Calculated properties

Task: estimate the DFT (LDA) result for TiTaNbMo3 [No. 35].
Answer: density of states within about 0.2 eV of the Fermi energy 0.894 states/eV per atom